Computed values

| compound | system | method | remark | result |
|---|---|---|---|---|
| Si(100)-(2×1), with one H on each dimer atom | etch step (*Si)2(*SiH)SiF + HF(g) + H2O(g) → (*Si)2SiF2 + *SiH2 + H2O(g) (HF breaking the Si-Si dimer bond, with H2O as the proton's relay; doped with P; P in place of a subsurface Si, two bonds from the site), 1.18 nm² cell | r²SCAN+rVV10 | a state is metallic, and so sensitive to the k-mesh; for very heavy doping, and the dopant's effect is uncertain by about 0.1 eV | zero-point contribution to ΔE_rxn from separated reactants to separated products 0.04 eV |
| otherwise clean Si(001)-2×1, with one Ge atom just under the site | reaction BH2* → BH* + H* (decomposition of an adsorbed fragment; the group's H moves to a surface Si atom that is three or more bonds from its site, and its B atom bonds to a surface Si atom that is two bonds from its site) at the two atoms of one dimer (Si-BH2 and Si-H), 2.36 nm² cell | r²SCAN+rVV10 | the path was followed in a higher electronic state; the surface rearranged as it relaxed | zero-point correction to ΔE_rxn 0.01 eV |
| HfO2 with an amorphous structure | reaction Hf-O + HBr → Hf-Br + H-O of one molecule with one Hf-O bond, at one representative 2.12 Å Hf–O bond, attacked Hf coordinated by 6 O, leaving O by 4 Hf at 89°, 102° and 137° to that bond | r²SCAN+rVV10 | a learned potential made the glass; other bonds change too; the molecule falls apart with no barrier | zero-point vibrational energy correction to the reaction energy (isolated molecule and bare glass as reactants) 0.17 eV |
| β-Si3N4(0001) with 6.0 NH2 and 6.0 NH per nm² | reaction N-H* + MoCl5 → N-MoCl4* + HCl (first ligand exchange), 1.50 nm² cell | r²SCAN+rVV10 | other bonds change too | zero-point vibrational energy (ZPVE) correction to the reaction energy between separated reactants and separated products -0.11 eV |
| otherwise hydrogen-terminated 4H-SiC(0001) surface with steps one bilayer high | reaction SiHCl3(g) → SiHCl2* + Cl* (dissociative adsorption) at two neighbouring atoms of a step's edge (bare C and bare C), 2.62 nm² surface cell | r²SCAN+rVV10 | - | zero-point vibrational energy (ZPVE) correction to the reaction energy of the product relative to the separated reactants 0.07 eV |
| SiO2(101) surface (α-cristobalite) bearing 4.9 OH/nm² as single silanols | reaction O-H* + CoCp2 → O-Co(C5H5)* + CpH (first ligand exchange), 1.63 nm² surface cell | r²SCAN+rVV10 | its electronic state is in doubt | zero-point vibrational energy (ZPVE) correction to the reaction energy between separated reactants and separated products -0.04 eV |